wurtzite GaN (P63mc), Mn on Ga's site, charge +1, spin 3/2, about Cs symmetry, nucleus: Ga with 4 N at 1.93 to 1.95 Å, 3.23 Å from the atom with the most spin, mean of 2 alike; HSE06 (remark: the isotropic part lacks core polarization); isotropic ⁶⁹Ga hyperfine coupling a: 20.3 MHz; axial ⁶⁹Ga hyperfine coupling b (A∥ = a + 2b): 1.66 MHz